| formula | symmetry | case | method | B0 [GPa] |
|---|---|---|---|---|
| La2CrCo3P4 | P-4m2 | - | MACE-MPA-0 (machine-learned potential) | 126 |
| La2ZnPtO6 | C2/m | - | MACE-MPA-0 (machine-learned potential) | 139 |
| NaSrSbCl6 | P312 | on the lattice of NaCaSbCl6 | PBEsol | 24 |
| TaPt₂Ni | #59 | - | EAM (force field) | 204 |
| Rb₂CdSnTe₄ | #121 | - | PET-OMAD-S (machine-learned potential) | 15 |
| PdAu₆Al | #123 | - | EAM (force field) | 151 |
| La3Au3Sb2AsH3 | R3 | - | PET-MAD-S 1.6 (machine-learned potential) | 70 |
| Sc₆Bi₂P | #189 | - | MACE-MPA-0 (machine-learned potential) | 68 |